| compound | case | functional | remark | calculated change in the band gap on doping (between the host-like band edges) [eV] |
|---|---|---|---|---|
| α-Ga2O3 (R-3c) doped with Hf on 3.12% of the Ga sites (1.3×10²¹ cm⁻³) | periodic array of neutral dopants, at the undoped r2SCAN lattice, no spin-orbit coupling | HSE06 on r2SCAN geometries | this method missed its lab check | -0.011 |
| 2H-MoS2:Se (P63/mmc, [Se] = 7.7×10²⁰ cm⁻³, 2.08% of S sites) | bulk layered crystal, periodic array of neutral dopants, at the undoped r2SCAN+rVV10 lattice, no spin-orbit coupling | LAK on r2SCAN+rVV10 geometries | the same calculation in HSE06 missed its lab check | -0.008 |
| S-doped GaSb (F-43m, 5.5×10²⁰ cm⁻³, 3.12% of Sb sites substituted) | periodic array of neutral dopants, at the undoped r2SCAN+rVV10 lattice, no spin-orbit coupling | LAK on r2SCAN geometries | the same calculation in HSE06 missed its lab check | -0.095 |
| MgZnO2 (Pmc21) with Nb on 6.25% of the Zn sites (1.3×10²¹ cm⁻³) | ordered alloy, periodic array of neutral dopants, at the undoped r2SCAN lattice, no spin-orbit coupling | r2SCAN | the same calculation in HSE06 missed its lab check | 0.028 |
| 2H-WSe2:Te (P63/mmc, 6.25% Se-site substitution, [Te] = 2.0×10²¹ cm⁻³) | bulk layered crystal, periodic array of neutral dopants, at the undoped r2SCAN+rVV10 lattice, no spin-orbit coupling | r2SCAN on r2SCAN+rVV10 geometries | the same calculation in HSE06 missed its lab check | -0.050 |
| GaAs (F-43m) with B on 3.12% of the Ga sites (6.9×10²⁰ cm⁻³) | periodic array of neutral dopants, at the undoped r2SCAN lattice, no spin-orbit coupling | r2SCAN | the same calculation in HSE06 missed its lab check | -0.106 |